DFT results

Within MACE-MPA-0 (machine-learned potential), MoZr2Ge2 [P4/mbm] is found to have a lowest optical phonon frequency at Γ (imaginary shown as negative) of 36.68 cm⁻¹. Within DFT (PBEsol), NiPt3Co2(0001) [P-3m1] (6.4 Å film) (remark: doubtful) is found to have a near-Fermi-level density of states (DOS, window half-width ≈ 0.2 eV) of 1.237 states/eV per atom and a spin polarization P close to the Fermi level of -77.01 %. The (010) surface of ZrTaC2 [C2/m] (6.4 Å film) was studied in DFT (r2SCAN), where its near-Fermi-level density of states (DOS, window half-width ≈ 0.2 eV) equals 0.507 states/eV per atom. Within DFT (PBEsol), a neutral Hg interstitial in CdHg6Te7 [R3m] (42-atom cell) is found to have a greatest distance moved by any host atom of 0.341 Å. Within DFT (PBEsol), Fe2Ti4As3(010) [Amm2] (5.5 Å film) is found to have a near-Fermi-level density of states (DOS, window half-width ≈ 0.2 eV) of 1.177 states/eV per atom, a spin polarization P close to the Fermi level of -5.80 % and a largest on-site spin moment of 2.123 μ_B. NiAs-type NbS(10-10) (11.3 Å film) was studied in r2SCAN+D3(BJ)-ATM, where its WF equals 4.07 eV. SnPb4Se2Te3(010) [Imm2] (9.5 Å film) was studied in DFT (LDA), where its calculated minimum vertical band gap equals 0.751 eV. Within DFT (r2SCAN), a (010) slab of PtSr2I (about 9 Å thick (on the ordered crystal's own axes)) is found to have a near-Fermi-level density of states (DOS, window half-width ≈ 0.2 eV) of 0.440 states/eV per atom. Within rVV10, RhRu5Ta2 [Amm2] is found to have a near-Fermi-level density of states (DOS, window half-width ≈ 0.4 eV) of 1.134 states/eV per atom and a ΔE_mix vs. P63/mmc TaRh3 and P63/mmc TaRu3 of -1.835 meV/atom. Within DFT (r2SCAN), InCoRhSc [F-43m] is found to have a near-Fermi-level density of states (DOS, window half-width ≈ 0.4 eV) of 0.396 states/eV per atom. Within hybrid DFT (HSE06), a neutral Si vacancy in SiSn [Fmmm] (32-atom cell, Sn-rich) (remark: doubtful: it includes the strain energy of another functional's geometry) is found to have a ΔEf of 1.63 eV. A neutral cobalt antisite on the titanium site (site 1 of 3) in NiCo6Ti5 [C2/m] (24-atom cell, from the pure elements) was studied in SevenNet-0 (machine-learned potential), where its ΔEf equals 0.90 eV. Within TASK, a neutral missing platinum atom in AlPtTcTi [F-43m] (32-atom cell) is found to have a calculated largest eigenvalue gap in the neighborhood of the Fermi level of 0.243 eV and a calculated energy separation between the highest filled and lowest empty states of 0.000 eV. Within mTASK, HfMgO3(10-11) [R-3] (4.4 Å film) is found to have an ionization potential of 5.35 eV. Within DFT (LDA), Ga2Y4O(100) [I4/mmm] (11.2 Å film) is found to have a near-Fermi-level density of states (DOS, window half-width ≈ 0.2 eV) of 0.752 states/eV per atom. Au7InGe2(100) [I4/mmm] (6.5 Å film) was studied in DFT (PBEsol) (remark: doubtful: the cell's symmetry or starting geometry may have kept it from a lower structure), where its E_surf equals 0.80 J/m². Within PBEsol+SOC, a neutral missing plutonium atom in Al2Pu [Fd-3m] (24-atom cell) (remark: doubtful: the moment doesn't fit the electron count, so bands are partly filled on this k-mesh) is found to have a total spin magnetic moment of the cell of 5.278 μ_B, a largest on-site spin moment of 4.604 μ_B and a maximum on-site orbital magnetic moment (absolute value) of 2.534 μ_B. Within SevenNet-0 (machine-learned potential), a neutral missing oxygen atom (6-fold site) in double perovskite NbEuBa2O6 [I4/m] (30-atom cell, from the pure elements) is found to have a ΔEf of 2.57 eV. Bi3Sb2Se [C2/m] was studied in DFT (PBEsol), where its cell volume per atom equals 30.0 Å³ per atom. Sc2Sb2SeS5 [Pm] was studied in BEEF-vdW, where its cell volume per atom equals 25.6 Å³ per atom. Ge5As [C2/m] was studied in DFT (PBEsol) (remark: doubtful: the cell and its end members may not have kept one structure), where its mixing enthalpy (reference states: Ge and As, both in space group R-3m) equals -17.81 meV/atom. Ru2LaGeN(100) [Cmcm] (7.9 Å film) was studied in EV93, where its WF equals 3.21 eV. Within mBEEF, Sr3SiO [Pnma] (remark: doubtful: it includes the strain energy of another functional's geometry) is found to have a ΔHf of -1.45 eV/atom. Sr2SiGeS6 [Fm-3m] was studied in SevenNet-l3i5 (machine-learned potential), where its ΔHf equals -0.87 eV/atom.